Calculated properties

crystal & symmetry & system & theory & nearest-neighbour Sr–C distance, charge state +2 [Å] & Sr displacement from the ideal lattice site, charge state +2 [Å] & nearest-neighbour Sr–C distance, charge state +1 [Å] & Sr displacement from the ideal lattice site, charge state +1 [Å] & nearest-neighbour Sr–C distance, charge state 0 [Å] & Sr displacement from the ideal lattice site, charge state 0 [Å] \\
\hline
3C-silicon carbide & F4̄3m, cubic & Sr at the Si position & HSE06 & 2.33 & 0.04 & 2.32 & 0.18 & 2.30 & 0.22 \\